DFT results

Q: What does rev-vdW-DF2 give for Ir(EtCp)(chd) adsorbed on Ir(211) precovered with 7.7 NH per nm² (1.82 nm² cell, chd: 1,3-cyclohexadiene) (remark: an adsorbate's ring lies on the surface, and has nearly left its metal)?
A: The nearest-neighbour distance from adsorbate Ir to surface Ir is 2.62 Å, the shortest adsorbate-to-substrate C–Ir bond distance is 2.11 Å, the r_max(C–C), adsorbate-internal bonds is 1.54 Å and the longest iridium-carbon bond length in the adsorbate is 2.19 Å.